Simulation summary

At the DFT (r2SCAN) level, Ca1 Mg5 Pd1 (Cmcm, No. 63) shows a volume of 22.7 Å³ per atom.